DFT results

Formula & Symmetry & Theory & Remark & Result \\
\hline
LuCuO2 & R-3m & r2SCAN & - & V/N 14 A^3/atom \\
La4Cu3MoO12 & P21/m & r2SCAN+U & the magnetic order is undecided & maximum on-site magnetic moment 0.62 μ_B; saturation magnetization 0.00 T; energy of the lowest non-ferromagnetic order relative to the ferromagnetic state -42 meV per magnetic atom \\
Sc6ZnTe2 & P-62m & Meep, on r2SCAN & - & 248 nm extinction ratio as a wire-grid polarizer 33.4 dB; pass-axis transmittance of the wire grid at 248 nm 44 % \\
Ca4Ta2O9 & P-3c1 & r2SCAN & - & shear elastic modulus 57 GPa; Young's modulus of elasticity 148 GPa \\
ordered Mg0.75Hg0.25Se & I-42m & HSE06 & - & calculated direct band gap 2.51 eV \\
Nb2Te & P4/nmm & r2SCAN & - & mean imaginary relative permittivity ε″ due to interband transitions in the 800–2500 nm range 34.9; spectrally averaged (700–1350 nm) volume-normalised absorption of a small nanosphere in water 4.2 μm² per μm³; spectrally averaged (400–700 nm) volume-normalised absorption of a small nanosphere in water 12.5 μm² per μm³ \\
NiCr2S4 & C2/m & r2SCAN & - & magnetic moment 0.0 μB per atom \\
CsK2SnTe3 & P2_1/c & r2SCAN+rVV10 & - & r2SCAN phonon thermal conductivity in the a direction at 300 K from Boltzmann transport theory 0.20 W m⁻¹ K⁻¹; component of the lattice thermal conductivity tensor along b at 300 K (DFT-r2SCAN, BTE) 0.22 W m⁻¹ K⁻¹; c-axis κ_lat at 300 K from first-principles Boltzmann transport (r²SCAN) 0.22 W m⁻¹ K⁻¹; thermal-conductivity-weighted median phonon mean free path at 300 K from r2SCAN BTE calculations 6.3 nm; average lattice thermal conductivity κL at 300 K without isotope scattering (Boltzmann transport equation, r2SCAN) 0.22 W m⁻¹ K⁻¹; four-phonon scattering rate of heat-carrying phonons normalized to their total rate at 300 K (Boltzmann equation, r2SCAN functional) 23.0 % \\